DFT results

Calculations on Mn₂Rb₃GeCl₉ (P3̄m1, No. 164) with r2SCAN+U+rVV10 shifted to the HSE06 gap yield a n(E ⊥ c) at 589 nm of 1.92 and a refractive index along the c axis at 589 nm of 1.91.
With r2SCAN+U shifted to the HSE06 gap, we obtain for CoSr₂TeO₆ (P1̄, No. 2) a principal index of refraction at λ = 589 nm with vibration direction 30° from c of 1.98, a 589 nm refractive index along an indicatrix axis inclined at 50° to b of 1.99 and a n (λ = 589 nm, E at 56° to a) of 2.00.
With r2SCAN shifted to the HSE06 gap, we obtain for ζ-V₂O₅ a n (λ = 589 nm, E at 30° to a) of 2.32, a n (E ∥ b, λ = 589 nm) of 2.42 and a principal index of refraction at λ = 589 nm with vibration direction 50° from c of 2.43. In the lab, V2O5 (Pmmn) shows a refractive index of 2.42.
Calculations on UNaBr₄ (C2/m, No. 12) with r2SCAN+rVV10 shifted to the HSE06 gap yield a principal index of refraction at λ = 589 nm with vibration direction 31° from c of 1.91, a n (λ = 589 nm, E at 20° to a) of 1.98 and a n (E ∥ b, λ = 589 nm) of 2.29.